Simulation summary

## Ga2IrLa5 (Pbam), (100) surface, 11.9 Å film
r²SCAN results
work function: 2.45 eV

## Sr2YCu3O6 (P4/mmm)
MACE-MPA-0 (machine-learned potential) results
remark: without LO-TO splitting
highest zone-center phonon: 633 cm-1

## BaPd2SbSn (P4/nmm), neutral missing Sb atom, 30-atom cell
GGA-PBEsol results
density of states within about 0.4 eV of the Fermi level: 0.481 states/eV per atom

## Co4Ge2La3ScSi2 (I4mm)
GGA-PBEsol results
remark: doubtful: it relaxed to a cell whose proportions differ from the given one's by over 8%
formation energy: -0.68 eV/atom